Computed values

According to r2SCAN, an orthorhombic AgAsMoO6(010) slab (P2_12_12_1) has an ionization energy of 7.22 eV.
At the r2SCAN level, an orthorhombic SbSe3Y(100) slab (Pnma) shows an ionization energy of 5.72 eV.
At the r2SCAN level, a tetragonal La2MoO6(116) slab (I4_1/acd) shows an ionization energy of 6.33 eV.
At the r2SCAN level, a brownmillerite barium indate(010) slab shows an ionization energy of 5.42 eV.
At the r2SCAN level, a monoclinic B2K2Se7(11-1) slab (C2/c) shows an ionization energy of 4.58 eV.
According to r2SCAN, an orthorhombic BiLiMgO4(101) slab (Imma) has an ionization energy of 5.98 eV.
According to r2SCAN, an orthorhombic GeLiNdO4(001) slab (Pbcn) (remark: 4f levels left out) has an ionization energy of 7.36 eV.
According to r2SCAN, the (011) surface of PbW2O8 (P2/c) has an ionization energy of 9.09 eV.
According to r²SCAN+U, a monoclinic AsCaFeO5(100) slab (C2/c) has an ionization energy of 6.45 eV.
At the r2SCAN level, a trigonal Mg2O3Zn(10-12) slab (P-3m1) shows an ionization energy of 5.22 eV.
At the r2SCAN level, the (100) surface of Ga2AlN3 (Cmc21) shows an ionization energy of 6.15 eV.
At the r2SCAN level, a monoclinic Gd5O12Ru2(11-2) slab (C2/m) shows an ionization energy of 5.09 eV.
According to r2SCAN, the (11-2) surface of MnGaF5 (C2/c) has an ionization energy of 6.46 eV.
According to r²SCAN+rVV10, the (0001) surface of Sb2Se2S (R-3m) has an ionization energy of 5.41 eV.
At the r2SCAN level, the (010) surface of Ag3B5O9 (P212121) shows an ionization energy of 6.36 eV.
According to r2SCAN, the (001) surface of BaCu3O4 (Cmmm) has an ionization energy of 2.05 eV.